* a-Si3N4 with 4.3 NH2/nm² and 4.3 NH/nm², reaction N-H* + HfCl4 → N-HfCl3* + HCl, surface cell area 1.16 nm², p = 10 Pa: transition-state theory on rev-vdW-DF2//r2SCAN+rVV10 (remark: not checked against measurements; its edge-sharing tetrahedra may be unusually reactive; one patch of a glass that a learned potential made; the slab has a lower form) activation energy from the local Arrhenius slope for gaseous product desorption at 250 °C 0.38 eV, log10(k_des/s⁻¹) of the gaseous product at 250 °C 12.1